compound & space group & method & energy of mixing from Nb2Pt and Ta2Pt in the P4/nmm structure [meV/atom] \\
\hline
TaNb₇Pt₄ & I4mm, no. 107 & RPA@r2SCAN & -0.593 \\
Ta₇NbPt₄ & I4mm, no. 107 & RPA@r2SCAN & 2.026 \\